formula  space group  case  functional  remark  result
Ti2IrRhNi2Al2  #115  neutral Ti-on-Al antisite defect (TiAl), 32 atoms/cell  r2SCAN+rVV10  -  DOS near EF (about ±0.4 eV) 0.756 states/eV per atom
HfTa3C4  #65  -  DFT-r2SCAN  -  unit-cell edge length a 6.365 Å; b 9.007 Å; c-axis length 3.180 Å
ZnGaAsS  #160  (11-20) face, d_slab = 9.8 Å  DFT-r2SCAN  -  γ_surf 0.60 J m-2
Ba2Ta2O7  #63  neutral vacant Ba site (VBa) (6-fold site), 44 atoms/cell  DFT-HSE06  -  computed largest eigenvalue gap in the neighborhood of the Fermi level 3.323 eV; computed energy gap between occupied and unoccupied states 0.000 eV; net magnetic moment of the simulation cell (spin only) 2 μ_B; maximum site-projected spin moment 0.381 μ_B
Al2Se2Te  #71  -  MACE-MPA-0 (machine-learned potential)  -  G_Hill 25.06 GPa; Hill-averaged Young's modulus 63.27 GPa; Poisson's ratio (Voigt–Reuss–Hill average) 0.263; polycrystalline longitudinal sound velocity 4.081 km s⁻¹; polycrystalline transverse sound velocity 2.316 km s⁻¹; elastic Debye temperature θD 265.3 K
Sr3Pt4Ge2  #12  (110) face, d_slab = 7.9 Å  DFT-r2SCAN  -  DOS near EF (about ±0.2 eV) 0.469 states/eV per atom
Pd3Cu  #194  (0001) face, d_slab = 4.4 Å  r2SCAN+SOC  -  work function 5.10 eV
ZrWMo2S8  #187  Se-on-S substitution (SeS) (site 1 of 4), sublattice concentration 1/24  r2SCAN+SOC  doubtful: the cells may differ in a second way, such as a distortion that only some of them made, so their differences needn't come from the stated change  DOS near EF (about ±0.4 eV) 0.124 states/eV per atom
BaVF6  #148  (11-20) face, d_slab = 3.7 Å  WC  doubtful: it includes the strain energy of another functional's geometry  γ_surf 0.27 J m-2
pyrite-type PbO2  Pa-3  Bi substituting for Pb, 1 in 16  AM05  doubtful: it includes the strain energy of another functional's geometry  ΔE_sub -1.00 eV
Ti3Ir2NiInAl2  Amm2  neutral Ni-on-Ir antisite, 27-atom cell  DFT-r2SCAN  -  DOS near EF (about ±0.4 eV) 0.436 states/eV per atom
PtPd5  #187  (11-20) face, d_slab = 4.1 Å  DFT-r2SCAN  -  work function 4.72 eV
2H-MoS2  -  Gd-on-Mo substitution (GdMo), sublattice concentration 1/8  PBEsol+DMFT  -  largest screened d-shell local moment in the paramagnetic phase 0.410 μ_B; largest equal-time local magnetic moment of any d shell 1.780 μ_B
ZnCd4SeSTe3  #8  -  PET-OMat-S (machine-learned potential)  -  incompressibility 39 GPa
AgCd2InSe4  #42  -  DFT-HSE06  -  unit-cell edge length a 8.715 Å; b 8.710 Å; c-axis length 12.07 Å; ρ 5.532 g/cm^3; mean nearest-neighbour distance 2.625 Å; mean separation ⟨d⟩ between indium and its 4 closest neighbors 2.600 Å
NbMo2Al8  -  (100)-oriented slab, slab thickness of about 14 Å, indexed in the ordered cell, Al atoms nearest the surface replaced with Ti  DFT-HSE06  -  work function 3.67 eV
LaRhPdIn2  #129  (100) face, d_slab = 6.8 Å  vdW-DF3-opt1  doubtful: it includes the strain energy of another functional's geometry  γ_surf 1.16 J m-2
BeCdSi2P4  #40  -  DFT-HSE06  doubtful: it includes the strain energy of another functional's geometry  ΔHf -0.18 eV/atom
BaPdGe2  #166  (11-20) face, d_slab = 12.8 Å  DFT-HSE06  -  computed Eg 0.00 eV
In2HfO5  Cmcm  (001) surface, 5.4 Å film  DFT-HSE06  -  γ_surf 1.20 J m-2
La2Fe2GeSi  #99  neutral vacant Fe site (VFe), 24 atoms/cell  DFT-PBEsol  -  DOS near EF (about ±0.4 eV) 0.929 states/eV per atom
D022 VAl3  #139  Pt-on-Al substitution (Pt(Al)) (site 1 of 2), sublattice concentration 1/27  DFT-r2SCAN  -  unit-cell edge length a 3.754 Å; c-axis length 8.217 Å; mean dopant–neighbour distance over the 12 closest atoms 2.734 Å; atomic volume change ΔΩ/Ω0 0.242 %
Ta4Nb3  R-3m  -  DFT-PBEsol  -  ΔHf 0.00 eV/atom
Mg3CdSn2O8  #12  Nb-on-Sn substitution (NbSn), sublattice concentration 1/4  HISS  doubtful: differences from other cells or methods may come from unequal k-meshes, smearings or other settings  maximum site-projected spin moment 0.571 μ_B